Calculated properties

Compound  Symmetry  System  Theory  Result
AuAsOS  P2₁  hydrogen interstitial, in the growth limit that most favours this defect  r²SCAN with HSE06 band edges  formation energy with Fermi level at valence band top (charge +1) -0.11 eV; formation energy with Fermi level at valence band top (charge -1) 3.02 eV
GeNb₂O₆  Cc  nitrogen incorporated on the oxygen sublattice, 4a (0.06, 0.08, 0.29), allowed μi giving the lowest defect ΔHf  r²SCAN with HSE06 band edges  formation energy with Fermi level at valence band top (charge +1) 1.78 eV; formation energy with Fermi level at valence band top (charge 0) 2.41 eV; formation energy with Fermi level at valence band top (charge -1) 3.33 eV